Computed values

r2SCAN predicts that YCo3H2 in R-3m has a magnetisation of 0.65 T and a spin polarisation at Fermi level of -39 %. r2SCAN gives Sr2RuNbO6 in I4/m a magnetisation of 0.093 T and a spin polarisation at Fermi level of -100 %. r2SCAN gives TaNi2Au in I-4m2 a magnetisation of 0.056 T and a spin polarisation at Fermi level of 31 %. r2SCAN+rVV10 gives PuPbTl$_{2}$Cl$_{8}$ in P2/m, monoclinic a magnetisation of 0.13 T. r2SCAN gives Ti5WPd4 in P4/mmm a magnetisation of 0.10 T and a spin polarisation at Fermi level of -7 %. r2SCAN+U+rVV10 gives MnMgRbCl$_{6}$ in C2, monoclinic a magnetisation of 0.18 T. r2SCAN predicts that URhKS$_{3}$ in Cmcm, orthorhombic has a magnetisation of 0.085 T and a spin polarisation at Fermi level of 56 %. r2SCAN predicts that AcZn$_{3}$Rb$_{2}$F$_{12}$ in R$\bar{3}$m, rhombohedral has a magnetisation of 0.042 T and a spin polarisation at Fermi level of -100 %.